Calculated properties

* BaGe2PdSi in I4mm: PET-OMat-S (machine-learned potential) wavenumber of the lowest-lying optical phonon at the Brillouin zone centre (negative if imaginary) 98.81 cm^-1
* copper lanthanum oxide CuLaO2 in R-3m: DFT-HSE06 calculated band-gap energy 3.21 eV
* HgInI in F-43m: vdW-DF2 calculated lowest direct bandgap 2.063 eV
* Co-Cu-Al compound CoCu2Al3 in C2/m: DFT-PBEsol ΔHf -0.35 eV atom⁻¹
* silicon diselenide in Fdd2, at the lattice parameters of GeSe2: DFT-HSE06 calculated band-gap energy 2.90 eV; vs experimental value: unstrained SiSe2 (phase not stated): band gap 2.4 eV
* ordered In0.5Ga0.5BP2 in Amm2: DFT-HSE06 volume per atom 16.7 Å3/atom
* CaO6Sb2Zr in R3: DFT-PBEsol me* 0.77 m_0
* In8N5P3 in P3m1: DFT-HSE06 calculated band-gap energy 0.00 eV
* rubidium lithium rhodium bromide Rb2LiRhBr6 in P-3m1, +3% strain applied along the [11-20] axis: DFT-PBEsol static dielectric constant ε0 8.8
* calcium tin selenide CaSnSe2 in P4/mmm: DFT-PBEsol D_calc 5.061 g cm⁻³, avg. NN distance rNN 2.959 Å, mean interatomic distance between tin and its 6 nearest neighbouring atoms 2.962 Å, mean interatomic distance between calcium and its 6 nearest neighbouring atoms 2.962 Å
* AlAsGaN in P3m1, under 3 GPa: DFT (LDA) volume per atom 15.6 Å3/atom
* calcium lead oxide Ca3PbO5 in P-43m: DFT-PBEsol directionally averaged hole effective mass (harmonic mean) 1.640 m_0
* MgPbSn4Se6 in P2/m: SCAN (remark: doubtful: it includes the strain energy of another functional's geometry) ΔHf -0.55 eV atom⁻¹
* Nb-W compound Nb2W5 in R-3m: DFT-r2SCAN intrinsic resistivity at 300 K 4.7 uOhm cm
* Ti-Ir-Al compound TiIr4Al5 in P4/mmm: DFT-HSE06 volume per atom 13.9 Å3/atom
* scandium gallium fluoride ScGaF6 in Fm-3m: DFT-PBEsol (remark: without LO-TO splitting) highest phonon wavenumber at q = 0 (without LO–TO splitting) 663 cm^-1